## MgZr3Ti2 (#123), Mn-on-Mg substitution (Mn_Mg), site fraction 1/4
PBEsol results
substitution energy: 1.11 eV

## GaAl3Sb4 (P3m1), Si substituting for Ga, 1 in 4
LAK results
remark: doubtful: it includes the strain energy of another functional's geometry
substitution energy: 1.74 eV

## In2Ga4As5Sb (Pm), Sn substituting for Ga (site 1 of 4), 1 in 8
TM results
remark: doubtful: it includes the strain energy of another functional's geometry
substitution energy: 0.75 eV

## Ge3Si (#26), Al-on-Ge substitution (Al_Ge) (site 3 of 3), site fraction 1/24
PBEsol results
substitution energy: 0.47 eV

## Zr3O (#182), Mo-on-Zr substitution (Mo_Zr), site fraction 1/18
r2SCAN results
substitution energy: 1.66 eV

## Nb3Au2 (#139), Fe-on-Au substitution (Fe_Au), site fraction 1/10
AM05 results
remark: doubtful: it includes the strain energy of another functional's geometry
substitution energy: 1.02 eV

## LaAuCu4 (F-43m), Ag substituting for Au, 1 in 4
r²SCAN+SOC results
remark: doubtful: it includes the strain energy of another functional's geometry
substitution energy: 0.70 eV

## Ag5ZnSb (#123), Ni-on-Zn substitution (Ni_Zn), site fraction 1/4
optB86b-vdW results
remark: doubtful: it includes the strain energy of another functional's geometry
substitution energy: 0.82 eV

## Hf2CoGe2 (#65), Fe-on-Co substitution (Fe_Co), site fraction 1/6
r2SCAN results
substitution energy: -0.24 eV

## Ti3Co2Pd2As4 (#6), Pt-on-Pd substitution (Pt_Pd) (10-fold site), site fraction 1/6
r2SCAN results
substitution energy: 0.03 eV

## Hf3TiS8 (#3), Lu-on-Hf substitution (Lu_Hf) (site 2 of 3), site fraction 1/6
PET-OMat-S (machine-learned potential) results
substitution energy: -0.11 eV

## HfWSi (#62), Ru-on-Hf substitution (Ru_Hf), site fraction 1/8
SevenNet-l3i5 (machine-learned potential) results
substitution energy: 1.48 eV

## AgAl4 (#139), Cd-on-Ag substitution (Cd_Ag), site fraction 1/5
PBEsol results
substitution energy: 0.61 eV

## Ca3PtZn3 (#2), Ag-on-Pt substitution (Ag_Pt), site fraction 1/4
PET-OMat-S (machine-learned potential) results
substitution energy: 1.50 eV

## CuCo2Ge2 (P2/c), In substituting for Ge (9-fold site), 1 in 12
r²SCAN+rVV10 results
remark: doubtful: it includes the strain energy of another functional's geometry
substitution energy: 0.59 eV

## Ti2MoC2Si (#156), Ge-on-Si substitution (Ge_Si) (6-fold site), site fraction 1/8
r2SCAN results
remark: doubtful: the cells may differ in a second way, such as a distortion that only some of them made, so their differences needn't come from the stated change
substitution energy: 0.06 eV

## orthorhombic PtSi (#62), In-on-Pt substitution (In_Pt), site fraction 1/16
r2SCAN results
remark: doubtful
substitution energy: 3.64 eV

## Zr3Al2 (P42/mnm), Hf substituting for Zr (site 2 of 3), 1 in 24
rMS-RPBEl results
remark: doubtful: it includes the strain energy of another functional's geometry
substitution energy: 0.20 eV

## CaRu4Sn6 (#121), Bi-on-Sn substitution (Bi_Sn) (site 1 of 2), site fraction 1/18
r²SCAN+SOC results
remark: doubtful: it includes the strain energy of another functional's geometry
substitution energy: 0.37 eV

## CdZn3Se4 (#8), Mg-on-Zn substitution (Mg_Zn) (site 1 of 3), site fraction 1/12
LDA results
remark: doubtful: it includes the strain energy of another functional's geometry
substitution energy: -1.34 eV

## Nb2WMo4 (#160), Cr-on-Mo substitution (Cr_Mo) (next to 4 Mo and 4 Nb), site fraction 1/16
r²SCAN+rVV10 results
remark: doubtful: it includes the strain energy of another functional's geometry
substitution energy: 0.74 eV

## α-SnS (#62), Se-on-S substitution (Se_S), site fraction 1/16
r²SCAN+SOC results
remark: doubtful: it includes the strain energy of another functional's geometry
substitution energy: 0.14 eV

## VRh6Ga (#123), Ni-on-Rh substitution (Ni_Rh) (next to 8 Rh and 4 V), site fraction 1/24
MACE-MPA-0 (machine-learned potential) results
substitution energy: 0.05 eV

## RbLaTl2I6 (#146), Cd-on-Tl substitution (Cd_Tl) (site 1 of 2), site fraction 1/6
HSE06 results
substitution energy: 1.40 eV